Calculated properties

| Formula | Space group | System | Functional | Remark | Result |
|---|---|---|---|---|---|
| Ba2Sc2O5 | P4/mmm | - | DFT (r2SCAN) | - | ΔHf -3.40 eV per atom |
| Ba2Ga2Al2Se7S | Cm | - | DFT (r2SCAN) | doubtful | direction-averaged hole mass mh (harmonic mean) 0.687 m_0 |
| Sc4GeSe2S | P2/m | - | MACE-MPA-0 (machine-learned potential) | - | bulk modulus 71 GPa |
| W3S8O | Cmmm | at a pressure of 8 GPa | DFT (r2SCAN) | - | cell volume per atom 24.2 Å³ per atom |